First-principles data

Compound & Space group & Case & Theory & Result & experiment \\
\hline
C15 Mg2La & Fd-3m & - & r2SCAN & a-axis lattice constant 8.783 angstrom & a = 8.73 Å (C15) \\
Si$_8$C$_7$Ge & No. 6 & point defect $\mathrm{N_{C}}$ (site 1 of 7), 14.3% N-doped & PBEsol & a-axis lattice constant 5.544 angstrom; b-axis lattice constant 3.125 angstrom; c lattice constant 10.36 angstrom; average distance from the impurity site to the 4 nearest atoms 1.917 angstrom; change in average atomic volume -1.211 % & - \\